First-principles data

According to M06-SX, MgAg2GeO4 [I-4] has a calculated band gap of 2.30 eV.
According to hybrid DFT (HSE06), Ti2PdAgAl2 [P-6m2] has a calculated band gap of 0.00 eV.